Calculated properties

At the DFT (r2SCAN) level, hexagonal LaSc$_2$Cu$_6$ in P6/mmm, no. 191 shows a hyperbolic spectral bandwidth Δ(ħω) of 0.00 eV and a mean imaginary part of the interband dielectric function from 800 to 2500 nm of 42. According to DFT (r2SCAN), trigonal Zr$_2$NH$_2$ in P$\bar{3}$m1, no. 164 has a hyperbolic spectral bandwidth Δ(ħω) of 0.00 eV and a mean imaginary part of the interband dielectric function from 800 to 2500 nm of 28.